DFT results

Q: What does DFT-PBEsol give for monoclinic ZrO2 (P21/c)?
A: The smallest eigenvalue of the on-site force-constant matrix of Zr is 21.0 eV/Å², the intermediate principal value of the onsite force-constant tensor Φ_ii of the zirconium atom is 22.5 eV/Å² and the on-site spring constant k_max of zirconium in the direction of greatest stiffness is 22.7 eV/Å².